{"compound": "manganese trifluoride (MnF3)", "space_group": "C2/c", "method": "r2SCAN+U fit to orders, Monte Carlo", "Curie temperature from energy mapping [K]": 141}
{"compound": "RbCuAu2Te2", "space_group": "Cmme", "method": "HSE06 with spin-orbit coupling", "E_g,dir − E_g (HSE06+SOC) [eV]": 0.49, "SOC-induced band gap narrowing (HSE06) [eV]": 0.14}
{"compound": "Li2MgTiO4", "space_group": "P4/nmm", "method": "r2SCAN, harmonic", "lowest zone-center optical phonon frequency from r2SCAN (imaginary modes shown as negative) [cm⁻¹]": -55, "r2SCAN maximum zone-center phonon frequency without the nonanalytic correction [cm⁻¹]": 796, "lowest cell-doubling phonon frequency (r2SCAN, negative if imaginary) [cm⁻¹]": -57, "largest-magnitude imaginary frequency in the r2SCAN phonon spectrum (shown as negative, 0 if none) [cm⁻¹]": -57, "max. phonon freq. (r2SCAN) [cm⁻¹]": 882}
{"compound": "Cs3Au2I", "space_group": "Cmmm", "method": "r²SCAN", "volume per atom [A^3/atom]": 43}
{"compound": "Ca2V3O5", "space_group": "P42/m", "method": "r²SCAN", "total magnetic moment per atom [μ_B/atom]": 0.0}
{"compound": "NaNiMnF6", "space_group": "P1", "method": "r2SCAN+U", "total magnetic moment per atom [μ_B/atom]": 0.0}
{"compound": "CuFeF6", "space_group": "R-3", "method": "r2SCAN+U", "volume per atom [A^3/atom]": 12}
{"compound": "Lu4In2O9", "space_group": "C2/m", "method": "HSE", "formation energy from the elements [eV atom⁻¹]": -2.9}
{"compound": "NaAgS", "space_group": "Cmcm", "method": "HSEsol", "volume per atom [A^3/atom]": 21}
{"compound": "cinnabar-type mercuric telluride", "method": "r2SCAN+rVV10", "energy released on O2 uptake [eV per molecule]": 3.06, "first-step gravimetric O2 capacity [%]": 9.7}
{"compound": "ZrOSe", "space_group": "P-6m2", "method": "HSE06+D3", "volume per atom [A^3/atom]": 15}
{"compound": "EuGa4", "space_group": "I4/mmm", "method": "r²SCAN", "mass per unit volume [g/cm³]": 7.09, "decomposition energy (negative if stable) [meV per atom]": -41, "cohesive energy [eV atom⁻¹]": 3.21, "N(E_F) [per eV per atom]": 0.27}